Simulation summary

pseudomorphic Zr on Ta(100) by r2SCAN+rVV10 → biaxial misfit strain (positive if stretched) (against fcc (100) at the same volume per atom) 2.8 %